* orthorhombic ordered Mg0.5Zn0.5O(100) (space group Cmmm, #65), 7.9 Å thick layer: PBE mean NN distance 1.915 Å, extent of the slab's atomic coordinates along the surface normal 6.879 Å, min. internuclear distance 1.904 Å
* monoclinic ZrPtSe4 (space group P2/m, #10): PBE+D3(BJ) ΔEf -0.76 eV per atom
* Hf2Ti3C5 (space group R-3m): PBE lattice parameter a 3.167 Å, c-axis length 38.56 Å
* AlN (space group F-43m), (110) surface, 7.8 Å film: r2SCAN EA 2.79 eV [lab value: AlN (phase not stated): electron affinity = 1.9 eV (clean surface, approximate)]
* orthorhombic GeHf2O6 (space group C222, #21): PBEsol (remark: doubtful) direction-averaged hole mass mh (harmonic mean) 2.748 mₑ
* Mg2AsI (space group P3m1), under -0.75% of biaxial strain in the (0001) plane (on the ordered crystal's own axes): AM05 calculated largest energy gap near the Fermi level 0.866 eV, calculated occupied-unoccupied gap 0.866 eV
* monoclinic CsSrCl3 (space group Cm, #8): PBEsol lattice parameter a 7.941 Å, unit-cell edge length b 7.926 Å, c-axis length 5.624 Å, density ρ 3.067 g cm⁻³, mean NN distance 2.977 Å, angle β between the conventional lattice vectors a and c 90.35 deg
* triclinic AlCu (space group P-1, #2), neutral vacant Al site (next to 3 Al and 8 Cu), 30-atom supercell: PBE average displacement of first-nearest-neighbor atoms away from the defect site -0.035 Å, largest atomic shift in the host crystal 0.209 Å
* 2H-GaAs(10-10), 10.4 Å thick layer: PBE calculated minimum direct band gap 1.127 eV [lab value: bulk GaAs (F-43m): band gap = 1.42 eV (300 K)]
* tetragonal LaAlO3 (space group I4/mcm, #140): PBE lattice parameter a 5.396 Å, c-axis length 7.684 Å, density ρ 6.349 g cm⁻³, mean NN distance 2.045 Å, min. internuclear distance 1.921 Å [lab value: LaAlO3 (rhombohedral perovskite, R-3c): density = 6.51 g/cm³]
* CsCl-type RuTi(110), 4.4 Å thick layer: PBE surface formation energy 2.36 J/m^2
* tetragonal MgPbO2 (space group P4mm, #99), 2D slab, 4-layer slab: HSE06@PBE calculated minimum direct band gap 2.578 eV
* monoclinic ScGaO3 (space group Cm, #8): PBEsol calculated bandgap energy 2.82 eV
* rhombohedral CsKH6SnO6 (space group R3, #146): r²SCAN+D3(BJ) (remark: doubtful: it includes the strain energy of another functional's geometry) ΔEf -1.45 eV per atom
* rhombohedral Ti4C3N (space group R-3m, #166): PBEsol density of states within about 0.2 eV of the Fermi energy 0.210 states/eV per atom
* tetragonal GaSb(100) (space group I-4m2, #119), 16.3 Å thick layer: PBEsol WF 4.26 eV [lab value: GaSb (F-43m): work function = 4 eV (single crystal, (100) face, p-type)]
* trigonal ordered ZnS0.5Se0.5 (space group P3m1, #156), neutral Zn interstitial, vs. pure elements, 36 atoms/cell: PET-OMAD-S+D3(BJ) (machine-learned potential) E_form 2.61 eV
* 1T-PtSe2 (space group P-3m1, #164), 2D slab, 1-layer-thick film: PBE+D3(BJ) EA 4.30 eV
* monoclinic Ge2Bi3SbTe8 (space group Pm, #6): rev-vdW-DF2 average spacing between adjacent layers 13.79 Å
* quartz-type GeO2, neutral vacant O site, 27-atom supercell, Ge-rich conditions: PBEsol E_form 0.62 eV
* face-centered cubic Co(110), 5.0 Å thick layer: r2SCAN total magnetic moment per atom 1.88 Bohr magnetons per atom
* rutile-type RhO2, neutral H in an interstitial position, 24-atom supercell: PBEsol largest atomic shift in the host crystal 0.328 Å
* NbS2, 2D slab: PBEsol lattice parameter a 3.301 Å, out-of-plane distance between the outermost atoms 3.116 Å
* monoclinic Pt2Au (space group C2/c, #15): PET-OMat-S (machine-learned potential) cell volume per atom 16.3 Å3/atom